DFT results

- amorphous InGaZnO4 of low density (4.75 g/cm³), In atom (neighbours O at 2.10, 2.11, 2.15, 2.19 and 2.22 Å; nearest metal Ga at 3.01 Å; 7.28 Å from the defect) at an O vacancy holding one H (charge 0; as H on metal; the missing O was bonded to 1 Ga and 3 Zn; nearest metals Ga at 1.6 Å, Zn at 1.8 Å, Zn at 2.2 Å, Zn at 3.7 Å and Zn at 3.8 Å): r²SCAN (remark: not checked against measurements; a learned potential made the glass; this method's Ga and In couplings were 30 to 70% too small in two measured radicals; the isotropic part lacks core polarization; this form is never the stable one in HSE06) isotropic ¹¹⁵In hyperfine coupling 108 MHz, principal ¹¹⁵In hyperfine value (smallest in size) 106 MHz, principal ¹¹⁵In hyperfine value (middle in size) 106 MHz, principal ¹¹⁵In hyperfine value (largest in size) 113 MHz